SnGeO4 in I-4m2, (100) surface, 5.8 Å film by GGA-PBEsol -> surface energy 0.86 J/m2